Computed values

C1 N5 Nb6 in P-6m2 by SOGGA -> D(E) averaged from about 0.4 eV below to about 0.4 eV above E_F 0.287 states/eV per atom
Ge2 Mg1 Pd1 Sr1 in F222 by r2SCAN+rVV10 -> D(E) averaged from about 0.4 eV below to about 0.4 eV above E_F 0.366 states/eV per atom
Ag1 Au3 Ba4 Sb4 in C2 by r2SCAN+SOC -> D(E) averaged from about 0.4 eV below to about 0.4 eV above E_F 0.184 states/eV per atom
Br2 Ca4 S1 Te1 in P2/m by r²SCAN -> D(E) averaged from about 0.4 eV below to about 0.4 eV above E_F 0.468 states/eV per atom, frequency of the highest optical mode at Γ in the computed cell 260.7 cm-1
Hf3S2Se2Te2 in C2/m by r2SCAN+D3(BJ) -> D(E) averaged from about 0.4 eV below to about 0.4 eV above E_F 0.128 states/eV per atom
La6P2Se3S in C2 by BLYP -> D(E) averaged from about 0.4 eV below to about 0.4 eV above E_F 0.508 states/eV per atom
Fe3 Ga1 Pb2 in P6/mmm by r²SCAN -> D(E) averaged from about 0.4 eV below to about 0.4 eV above E_F 0.490 states/eV per atom, frequency of the highest optical mode at Γ in the computed cell 236.8 cm-1, highest spin magnetic moment among all atomic sites 2.660 Bohr magnetons
As3 S1 Sc3 Y1 in Amm2 by HSE06 -> D(E) averaged from about 0.4 eV below to about 0.4 eV above E_F 0.208 states/eV per atom, frequency of the highest optical mode at Γ in the computed cell 285.1 cm-1, mixing energy relative to Sc4As3S and Y4As3S in the Cmmm structure 11.44 meV/atom
Ca2RuIrGaSi in Pmm2 by r²SCAN -> D(E) averaged from about 0.4 eV below to about 0.4 eV above E_F 0.332 states/eV per atom, frequency of the highest optical mode at Γ in the computed cell 386.1 cm-1, mixing energy relative to Ca2Ir2GaSi and Ca2Ru2GaSi in the P4mm structure -27.15 meV/atom
Al1 Ba1 In1 Pt1 in Cm by HSE06 (remark: doubtful) -> D(E) averaged from about 0.4 eV below to about 0.4 eV above E_F 0.505 states/eV per atom
Cd1 Fe3 in Cmmm by r²SCAN (remark: doubtful: the cells may differ in a second way, such as a distortion that only some of them made, so their differences needn't come from the stated change) -> D(E) averaged from about 0.4 eV below to about 0.4 eV above E_F 0.626 states/eV per atom, spin polarization near E_F -51.70 %
Au8 Si1 Sn1 in P-42m by vdW-DF3-opt1 -> D(E) averaged from about 0.4 eV below to about 0.4 eV above E_F 0.202 states/eV per atom
As1 Co2 La1 Sb1 in Fmm2 by HSE12s (remark: doubtful: it relaxed to a cell whose proportions differ from the given one's by over 8%) -> D(E) averaged from about 0.4 eV below to about 0.4 eV above E_F 0.304 states/eV per atom, spin polarization near E_F 6.24 %, highest spin magnetic moment among all atomic sites 2.019 Bohr magnetons, mixing energy relative to LaCo2As2 and LaCo2Sb2 in the I4/mmm structure 8.242 meV/atom
Cd1 Cl2 Hg1 Tl2 in P-4m2 by HSE12 (remark: doubtful) -> D(E) averaged from about 0.4 eV below to about 0.4 eV above E_F 0.072 states/eV per atom
Ge1 La4 Ru4 Si3 in I4mm by PBEsol -> D(E) averaged from about 0.4 eV below to about 0.4 eV above E_F 0.694 states/eV per atom, arithmetic mean of the Voigt and Reuss shear moduli 41.35 GPa, modulus of elasticity (Hill average) 105.5 GPa, frequency of the highest optical mode at Γ in the computed cell 357.2 cm-1, mixing energy relative to LaRuGe and LaRuSi in the P4/nmm structure 0.325 meV/atom, VRH Poisson's ratio 0.276
La4 Mg1 N4 Zn1 in Cmmm by HSE06 -> D(E) averaged from about 0.4 eV below to about 0.4 eV above E_F 0.259 states/eV per atom, arithmetic mean of the Voigt and Reuss shear moduli 62.85 GPa, modulus of elasticity (Hill average) 155.9 GPa, frequency of the highest optical mode at Γ in the computed cell 455.4 cm-1, VRH Poisson's ratio 0.240, speed of sound (longitudinal, polycrystalline) 5.422 km s⁻¹
Se2 Ti1 in Pbcn, -0.8% biaxial strain in the (001) plane by rev-vdW-DF2 (remark: doubtful) -> D(E) averaged from about 0.4 eV below to about 0.4 eV above E_F 0.434 states/eV per atom
Cd2 Ni1 O6 Zn3 in R3 by LDA -> D(E) averaged from about 0.4 eV below to about 0.4 eV above E_F 0.269 states/eV per atom, spin polarization near E_F -91.15 %, highest spin magnetic moment among all atomic sites 1.493 Bohr magnetons
Al1 Ga1 Mn1 Ti1 in I4/mmm by optB88-vdW -> D(E) averaged from about 0.4 eV below to about 0.4 eV above E_F 0.702 states/eV per atom, spin polarization near E_F -11.18 %, highest spin magnetic moment among all atomic sites 2.260 Bohr magnetons
Ba4 Pd1 Pt3 Te4 in C2 by PBEsol -> D(E) averaged from about 0.4 eV below to about 0.4 eV above E_F 0.181 states/eV per atom, frequency of the highest optical mode at Γ in the computed cell 172.8 cm-1, mixing energy relative to BaPdTe and BaPtTe in the I41md structure 0.485 meV/atom
Cd1 Cu2 O4 Zn1 in P-42m by PBEsol+SOC -> D(E) averaged from about 0.4 eV below to about 0.4 eV above E_F 0.353 states/eV per atom, highest spin magnetic moment among all atomic sites 0.562 Bohr magnetons, max. abs. orbital moment on a single atom 0.100 Bohr magnetons
B2 CoHf in Pm-3m by HSE06 -> D(E) averaged from about 0.4 eV below to about 0.4 eV above E_F 0.281 states/eV per atom, spin polarization near E_F 63.26 %, highest spin magnetic moment among all atomic sites 1.696 Bohr magnetons
Zn4OTe2S in P-42m by PBEsol -> D(E) averaged from about 0.4 eV below to about 0.4 eV above E_F 0.151 states/eV per atom, mixing energy relative to Zn4OS3 and Zn4OTe3 in the P-43m structure 42.81 meV/atom
Co4 Pt1 in I4/m by GAM -> D(E) averaged from about 0.4 eV below to about 0.4 eV above E_F 1.151 states/eV per atom, spin polarization near E_F -76.00 %, highest spin magnetic moment among all atomic sites 1.918 Bohr magnetons
GeTeSe in P3m1 by vdW-DF3-opt2 -> D(E) averaged from about 0.4 eV below to about 0.4 eV above E_F 0.607 states/eV per atom
Al1 In5 Ni2 Rh4 in I4/mmm, on the lattice of Co4Ni2AlIn5 by WC -> D(E) averaged from about 0.4 eV below to about 0.4 eV above E_F 0.385 states/eV per atom
Pt4 S2 Se5 Te1 in P3m1, +1.5% biaxial strain in the (0001) plane, other dimensions held by rVV10 -> D(E) averaged from about 0.4 eV below to about 0.4 eV above E_F 0.316 states/eV per atom, energy difference ΔE with respect to the unstrained lattice 6.140 meV/atom, average in-plane stress (tensile positive) 2.941 GPa
SnHg5Se5Te in P3m1 by optB88-vdW -> D(E) averaged from about 0.4 eV below to about 0.4 eV above E_F 0.361 states/eV per atom
Bi1 Cd1 In1 Mg1 in Pmmm by r²SCAN -> D(E) averaged from about 0.4 eV below to about 0.4 eV above E_F 0.368 states/eV per atom, frequency of the highest optical mode at Γ in the computed cell 178.7 cm-1
Ba1 Be1 Si1 in Pnma by PBEsol -> D(E) averaged from about 0.4 eV below to about 0.4 eV above E_F 0.292 states/eV per atom
Nb1 Ru1 Ta2 in P4/mmm by AM05 -> D(E) averaged from about 0.4 eV below to about 0.4 eV above E_F 0.571 states/eV per atom
Ca1 Mo2 O5 in Pmmn, on the lattice of CaV2O5 by PBEsol -> D(E) averaged from about 0.4 eV below to about 0.4 eV above E_F 0.555 states/eV per atom